DFT results

[r²SCAN] Co4N (Pm-3m), at 4 GPa: reflectance at 589 nm = 55.07 %, refractive index at 589 nm = 2.480, extinction coefficient at 589 nm = 3.157, refractive index at 193 nm = 1.641, extinction coefficient at 193 nm = 1.776
[LAK] LuY4P5 (I4/m, No. 87), +3% biaxial strain in the (001) plane: reflectance at 589 nm = 35.61 %, refractive index at 589 nm = 3.455, extinction coefficient at 589 nm = 1.272, refractive index at 193 nm = 1.981, extinction coefficient at 193 nm = 2.038
[OFR2] Zn2SeTe (Pmmn): reflectance at 589 nm = 36.88 %, refractive index at 589 nm = 4.021, extinction coefficient at 589 nm = 0.519, refractive index at 193 nm = 1.023, extinction coefficient at 193 nm = 1.931
[PBEsol] Ag2Ni5Zr (I4/mmm, No. 139): reflectance at 589 nm = 61.13 %, refractive index at 589 nm = 2.784, extinction coefficient at 589 nm = 3.786, refractive index at 193 nm = 1.005, extinction coefficient at 193 nm = 1.909